Computed values

When an unsupported (-111) nanosheet comprising 6 cationic layers of m-HfO2 (P21/c) (bare, doped with 1 Ca for Hf and 1 O vacancy per 44 Å² cell, dopants in the outermost cation layer) is calculated with r²SCAN+rVV10 (remark: not checked against measurements), the solution energy (taking up rock-salt CaO and giving off monoclinic HfO2) is -0.642 eV per Ca and the change on doping in the vacuum-level step (face near the dopants minus far face) is -0.91 eV.